Within r2SCAN+rVV10, a Ge(Ga) center in trigonal Ti₃GaCN in P3̄m1 (1 in every 8 substituted) is found to have a near-Fermi-level density of states (DOS, window half-width ≈ 0.4 eV) of 0.390 states/eV per atom.